[LAK on r2SCAN geometries] amorphous InGaZnO_x (In/Ga/Zn molar ratio 1/1/2), O atom (bonded to 1 Ga and 2 Zn; 3.80 Å from the defect) at interstitial H (charge +1; as a hydroxyl; nearest metals In at 2.7 Å, In at 2.8 Å, Zn at 2.9 Å, Zn at 2.9 Å and Ga at 3.1 Å) (remark: such values missed their lab check; a learned potential made the glass): NQCC C_Q for ¹⁷O = 2.71 MHz
[rev-vdW-DF2] saturated AlN(101̄0) with one Al–NH₂ bond per topmost Al and one N–H bond per topmost N, band of the wag of NH2 bonded to Al and Hf (mixed with the bend of NH bonded to three Al; one mode per cell) at the reacting site after the step N-H* + N-Hf(NH2)3* → (N)2Hf(NH2)2* + NH3 (earlier: HfCl4 binds at N-H and loses Cl as HCl, then NH3 replaces the grafted group's Cl with NH2, releasing HCl (three times)), 0.9 nm² cell (remark: not checked against measurements; the product may have lower forms): infrared intensity per cell for polarization perpendicular to the surface = 0.1 km/mol
[LAK on r2SCAN geometries] amorphous InGaZnO4 of low density (4.75 g/cm³), In atom (neighbours O at 2.06, 2.18 and 2.18 Å; nearest metal Ga at 2.97 Å; 3.76 Å from the defect) with the most spin in its sphere at an O vacancy holding one H (charge 0; as H on metal; the missing O was bonded to 1 In, 1 Ga and 1 Zn; nearest metals In at 2.1 Å, Zn at 2.1 Å, Ga at 3.0 Å, Ga at 3.5 Å and Zn at 3.7 Å) (remark: not checked against measurements; a learned potential made the glass; the isotropic part lacks core polarization; this form is never the stable one in HSE06): ¹¹⁵In isotropic hyperfine coupling constant = 7171 MHz, smallest-magnitude principal value of the ¹¹⁵In hyperfine tensor = 7064 MHz, principal value of A(¹¹⁵In) with the second-largest magnitude = 7072 MHz, ¹¹⁵In hyperfine coupling tensor principal component (largest in magnitude) = 7378 MHz
[LAK on r2SCAN geometries] amorphous InGaZnO_x (In/Ga/Zn molar ratio 10/1/1), In atom (bonded to 6 O; 3.84 Å from the defect) at an O vacancy holding one H (charge +1; as H on metal; the missing O was bonded to 3 In and 1 Zn; nearest metals In at 2.2 Å, In at 2.3 Å, Zn at 2.7 Å, In at 2.7 Å and Zn at 3.6 Å) (remark: such values missed their lab check, which had only other elements; a learned potential made the glass): ¹¹⁵In quadrupole coupling C_Q (eQV_zz/h) = -132 MHz